At the r²SCAN+rVV10 level, TiGeSe3 in Pnma, orthorhombic shows an elastic constant (C44) of 11.9 GPa, an elastic constant (C55) of 15.4 GPa and an elastic constant (C66) of 27.3 GPa.